Calculated properties

| Crystal | Case | Method | Remark | Local s spin magnetization inside the PAW sphere [electrons] | p spin population ρp inside the atom's PAW sphere [electrons] | d spin density integrated over the atom's PAW sphere [electrons] |
|---|---|---|---|---|---|---|
| am-InGaZnO₄ | Ga atom (neighbours O at 1.86, 1.88 and 1.89 Å; H at 1.56 Å; nearest metal Ga at 3.05 Å; 1.56 Å from the defect) at an O vacancy holding two H (charge +1; as one H on metal and a hydroxyl; the missing O was bonded to 1 In and 2 Ga; nearest metals Ga at 2.0 Å, Ga at 2.2 Å, In at 2.3 Å, Zn at 2.9 Å and Zn at 3.0 Å) | HSE06 on r²SCAN geometries | a learned potential made the glass; it may ionize in a larger cell; this form is never the stable one in HSE06 | 0.009 | 0.011 | 0.001 |